Computed values

- gaseous Me2S, name: dimethyl sulfide: ωB97X-D3(BJ) bond length between C and H 1.092 Å, bond length between C and S 1.798 Å
- gaseous C6H6⁺, doublet, cation of: benzene: ωB97X-D3(BJ) bond length between C and H 1.084 Å, minimum C-C bond length 1.362 Å, bond length r_max(C–C) 1.426 Å
- gaseous CH2SH, name: sulfanylmethyl radical: ωB97X-D3(BJ) bond length between C and H 1.080 Å, C–S distance 1.710 Å, bond length between S and H 1.338 Å